Calculated properties

compound	symmetry	system	functional	computed minimum vertical band gap [eV]
Sc₂In₂Se₅S	Cm, no. 8	on the lattice of Y2In2Se5S	HSE06+D3(BJ)	1.387